First-principles data

When In6LaCa5 [Cmmm] is calculated with DFT (r2SCAN), the stiffness coefficient c11 is 83.6 GPa, the stiffness coefficient c12 is 4.6 GPa, the stiffness coefficient c13 is 32.1 GPa, the stiffness coefficient c22 is 82.8 GPa, the stiffness coefficient c23 is 34.5 GPa and the stiffness coefficient c33 is 54.2 GPa.
We ran r2SCAN+rVV10 on TiTeSe [P2_1/m] and found that its stiffness coefficient c44 is 12.1 GPa, its stiffness coefficient c55 is 11.7 GPa, its stiffness coefficient c66 is 37.9 GPa, its stiffness coefficient c15 is 3.5 GPa, its stiffness coefficient c25 is -3.4 GPa and its stiffness coefficient c35 is 3.6 GPa.
We ran r2SCAN+rVV10 on C27H20Br2O3 [P1] and found that its stiffness coefficient c44 is 4.4 GPa, its stiffness coefficient c55 is 4.2 GPa, its stiffness coefficient c66 is 6.0 GPa, its stiffness coefficient c14 is 2.2 GPa, its stiffness coefficient c15 is -0.3 GPa and its stiffness coefficient c16 is -1.0 GPa.
We ran DFT (r2SCAN) on InYSr [P4/nmm] and found that its stiffness coefficient c11 is 51.3 GPa, its stiffness coefficient c12 is 11.8 GPa, its stiffness coefficient c13 is 28.5 GPa, its stiffness coefficient c33 is 51.1 GPa, its stiffness coefficient c44 is 14.4 GPa and its stiffness coefficient c66 is 23.6 GPa.
When Sn2PdNiTi2 [Pm] is calculated with DFT (r2SCAN), the stiffness coefficient c46 is 4.5 GPa.
When Pd3Se4 [Fd-3m] is calculated with DFT (r2SCAN), the stiffness coefficient c11 is 114 GPa, the stiffness coefficient c12 is 87.3 GPa and the stiffness coefficient c44 is 18.5 GPa.
When SnO5S [C2/c] is calculated with DFT (r2SCAN), the stiffness coefficient c11 is 96.5 GPa, the stiffness coefficient c12 is 52.7 GPa, the stiffness coefficient c13 is 46.0 GPa, the stiffness coefficient c22 is 88.9 GPa, the stiffness coefficient c23 is 34.6 GPa and the stiffness coefficient c33 is 177 GPa.
We ran DFT (r2SCAN) on Na5Zr2F13 [C2/m] and found that its stiffness coefficient c44 is 17.0 GPa, its stiffness coefficient c55 is 29.4 GPa, its stiffness coefficient c66 is 16.2 GPa, its stiffness coefficient c15 is 6.0 GPa, its stiffness coefficient c25 is 1.4 GPa and its stiffness coefficient c35 is 0.1 GPa.
We ran DFT (r2SCAN) on BiLaSrBaO6 [P-1] and found that its stiffness coefficient c45 is -3.4 GPa, its stiffness coefficient c46 is -5.0 GPa and its stiffness coefficient c56 is 1.3 GPa.
We ran r2SCAN+rVV10 on C10H14ClMnN5O5 [P-1] and found that its stiffness coefficient c44 is 11.7 GPa, its stiffness coefficient c55 is 6.4 GPa, its stiffness coefficient c66 is 6.0 GPa, its stiffness coefficient c14 is 0.5 GPa, its stiffness coefficient c15 is -2.0 GPa and its stiffness coefficient c16 is -0.9 GPa.
We ran DFT (r2SCAN) on ZnRhY2 [P2_1/m] and found that its stiffness coefficient c11 is 104 GPa, its stiffness coefficient c12 is 73.7 GPa, its stiffness coefficient c13 is 55.0 GPa, its stiffness coefficient c22 is 106 GPa, its stiffness coefficient c23 is 74.7 GPa and its stiffness coefficient c33 is 97.6 GPa.
We ran DFT (r2SCAN) on ZnV4C2As [P-6m2] and found that its stiffness coefficient c11 is 341 GPa, its stiffness coefficient c12 is 86.5 GPa, its stiffness coefficient c13 is 123 GPa, its stiffness coefficient c33 is 291 GPa and its stiffness coefficient c44 is 134 GPa.
When AlCo3 [Cmcm] is calculated with DFT (r2SCAN), the stiffness coefficient c44 is 62.2 GPa, the stiffness coefficient c55 is 148 GPa and the stiffness coefficient c66 is 152 GPa.
When Li6AsS5I [Cc] is calculated with DFT (r2SCAN), the stiffness coefficient c44 is 15.2 GPa, the stiffness coefficient c55 is 14.4 GPa, the stiffness coefficient c66 is 15.8 GPa, the stiffness coefficient c15 is 1.9 GPa, the stiffness coefficient c25 is 0.2 GPa and the stiffness coefficient c35 is 0.3 GPa.
When InZn4Sr2Si3 [P-4m2] is calculated with DFT (r2SCAN), the stiffness coefficient c11 is 112 GPa, the stiffness coefficient c12 is 43.4 GPa, the stiffness coefficient c13 is 36.8 GPa, the stiffness coefficient c33 is 139 GPa, the stiffness coefficient c44 is 35.6 GPa and the stiffness coefficient c66 is 42.8 GPa.
We ran r2SCAN+rVV10 on C3HAg2N3O3 [C2/c] and found that its stiffness coefficient c44 is 13.6 GPa, its stiffness coefficient c55 is 44.6 GPa, its stiffness coefficient c66 is 33.1 GPa, its stiffness coefficient c15 is 65.1 GPa, its stiffness coefficient c25 is 28.7 GPa and its stiffness coefficient c35 is 16.7 GPa.
We ran DFT (r2SCAN) on Cr12Fe3S20 [P-1] and found that its stiffness coefficient c11 is 122 GPa, its stiffness coefficient c12 is 51.7 GPa, its stiffness coefficient c13 is 55.3 GPa, its stiffness coefficient c22 is 153 GPa, its stiffness coefficient c23 is 37.0 GPa and its stiffness coefficient c33 is 157 GPa.
We ran r2SCAN+rVV10 on Ba2SiTe5 [Cm] and found that its stiffness coefficient c11 is 36.9 GPa, its stiffness coefficient c12 is 18.8 GPa, its stiffness coefficient c13 is 15.1 GPa, its stiffness coefficient c22 is 53.4 GPa, its stiffness coefficient c23 is 11.1 GPa and its stiffness coefficient c33 is 36.5 GPa.
When Ag2SrSiSeS3 [P1] is calculated with DFT (r2SCAN), the stiffness coefficient c24 is -0.7 GPa, the stiffness coefficient c25 is -2.2 GPa, the stiffness coefficient c26 is 7.4 GPa, the stiffness coefficient c34 is 0.1 GPa, the stiffness coefficient c35 is 1.8 GPa and the stiffness coefficient c36 is 7.9 GPa.
We ran DFT (r2SCAN) on LaYRhZn [F-43m] and found that its stiffness coefficient c11 is 116 GPa, its stiffness coefficient c12 is 59.0 GPa and its stiffness coefficient c44 is 19.7 GPa.
When Sn6Mn6Sm [P6/mmm] is calculated with DFT (r2SCAN), the stiffness coefficient c11 is 115 GPa, the stiffness coefficient c12 is 26.9 GPa, the stiffness coefficient c13 is 32.8 GPa, the stiffness coefficient c33 is 153 GPa and the stiffness coefficient c44 is 48.3 GPa.
When Cr2P2O7 [C2/m] is calculated with r2SCAN+U, the stiffness coefficient c11 is 112 GPa, the stiffness coefficient c12 is 54.3 GPa, the stiffness coefficient c13 is 74.0 GPa, the stiffness coefficient c22 is 248 GPa, the stiffness coefficient c23 is 126 GPa and the stiffness coefficient c33 is 181 GPa.
We ran DFT (r2SCAN) on Cr4MoTi [F-43m] and found that its stiffness coefficient c11 is 321 GPa, its stiffness coefficient c12 is 206 GPa and its stiffness coefficient c44 is 85.5 GPa.
We ran r2SCAN+rVV10 on GaLaSr2Se5 [Cmc2_1] and found that its stiffness coefficient c11 is 96.5 GPa, its stiffness coefficient c12 is 26.6 GPa, its stiffness coefficient c13 is 29.8 GPa, its stiffness coefficient c22 is 51.1 GPa, its stiffness coefficient c23 is 35.7 GPa and its stiffness coefficient c33 is 56.0 GPa.
When C14H18MgO6 [P2_1/c] is calculated with r2SCAN+rVV10, the stiffness coefficient c11 is 27.1 GPa, the stiffness coefficient c12 is 9.9 GPa, the stiffness coefficient c13 is 4.3 GPa, the stiffness coefficient c22 is 55.6 GPa, the stiffness coefficient c23 is 10.2 GPa and the stiffness coefficient c33 is 13.9 GPa.
We ran r2SCAN+rVV10 on SnCuLaSe3 [P2_1/m] and found that its stiffness coefficient c46 is -3.6 GPa.
When HgAg2GeTe2Se2 [C2] is calculated with r2SCAN+rVV10, the stiffness coefficient c46 is 0.4 GPa.
We ran DFT (r2SCAN) on shannonite (Pb2O4C) and found that its stiffness coefficient c44 is 14.4 GPa, its stiffness coefficient c55 is 18.7 GPa and its stiffness coefficient c66 is 13.8 GPa.
We ran r2SCAN+rVV10 on 2H-WTe2 [P6_3/mmc] and found that its stiffness coefficient c11 is 140 GPa, its stiffness coefficient c12 is 27.0 GPa, its stiffness coefficient c13 is 11.2 GPa, its stiffness coefficient c33 is 44.6 GPa and its stiffness coefficient c44 is 19.0 GPa.
When Mg2InBi [P21/m] is calculated with r2SCAN+rVV10, the stiffness coefficient c46 is 0.5 GPa.
We ran DFT (r2SCAN) on IrCo5 [Cmmm] and found that its stiffness coefficient c11 is 280 GPa, its stiffness coefficient c12 is 174 GPa, its stiffness coefficient c13 is 166 GPa, its stiffness coefficient c22 is 287 GPa, its stiffness coefficient c23 is 182 GPa and its stiffness coefficient c33 is 276 GPa.
When C16H12CdN6S4 [P2_1/c] is calculated with r2SCAN+rVV10, the stiffness coefficient c11 is 25.9 GPa, the stiffness coefficient c12 is 11.2 GPa, the stiffness coefficient c13 is 14.5 GPa, the stiffness coefficient c22 is 19.7 GPa, the stiffness coefficient c23 is 10.3 GPa and the stiffness coefficient c33 is 21.7 GPa.